{"formula": "freestanding HfO2 membrane with (101) faces and 12 cation layers, derived from the polar oIII polymorph (Pca2_1)", "case": "polarization along c, per 36 Å² cell: 3 H2O on each side, 1 H⁺ removed from the positive side and added to the negative side", "xc": "r2SCAN+rVV10", "remark": "not checked against measurements; some molecules are loosely bound and turn easily; sensitive to the arrangement of H", "vacuum level (VL) offset of the +P face with respect to the −P face [eV]": 1.17, "ionization potential change ΔI compared with the bare slab (bulk valence band top to vacuum level, both faces averaged) [eV]": -0.36}
{"formula": "a free-standing (101) film of 8 cation layers cut from polar orthorhombic (Pca21) Hf0.5Zr0.5O2", "case": "polar axis c, Hf and Zr in alternate planes, with 3 × (O replaced by NH) on each face per 37 Å² cell", "xc": "LDA on r2SCAN+rVV10 geometries", "remark": "not checked against measurements; it may have no barrier to the lower form; sensitive to the arrangement of H; only metastable", "vacuum level (VL) offset of the +P face with respect to the −P face [eV]": -1.62}
{"formula": "freestanding ZrO2 membrane with (101) faces and 8 cation layers, derived from the polar oIII polymorph (Pca2_1)", "case": "c as the polar axis, uptake of 1 NH3 per surface in a 37 Å² cell", "xc": "PBEsol on r2SCAN+rVV10 geometries", "remark": "not checked against measurements; it may have no barrier to the lower form; sensitive to the arrangement of H; only metastable", "vacuum level (VL) offset of the +P face with respect to the −P face [eV]": -1.16}